Simulation summary

We ran r2SCAN meta-GGA on a randomly mixed alloy of Re0.25Co0.75 in P63/mmc and found that its heat of mixing is 126.8 meV atom⁻¹, its enthalpic interaction parameter is 0.676 eV per shared site, its net spin magnetization is 1.12 Bohr magnetons per atom, its density is 12.92 g/cm3 and its excess volume relative to Vegard's law is 0.9 %.
When Se-site F in MgGa2Se2S2 in R-3m is calculated with r²SCAN+rVV10 with HSE06 band edges, the unpaired-spin count for q = +1 is 0.00, the unpaired-spin count for q = 0 is 1 and the unpaired-spin count for q = -1 is 0.00.
We ran r²SCAN with HSE06 band edges on N on O's site in Ba3SiO5 in I4/mcm (site 16l at 0.13 0.63 0.34) and found that its zero-phonon energy for electron capture at a centre of charge 0 is 3.51 eV, its Franck–Condon shift for electron capture at charge 0 is 1.07 eV, its average phonon energy ⟨ħω⟩ for electron trapping at a defect of charge 0 is 61 meV, its HR factor S, lower limit (e⁻ capture, charge state 0) is 17.6, its classical barrier for nonradiative electron capture in the 0 charge state is 1.40 eV and its emission peak energy for radiative electron capture in charge state 0 is 2.45 eV.
We ran r²SCAN with HSE06 band edges on the Zn vacancy in ZnAlPSe in R3m (in the growth that favours it most) (remark: further charges may be stable) and found that its formation energy (E_F = E_g/2) is 1.40 eV.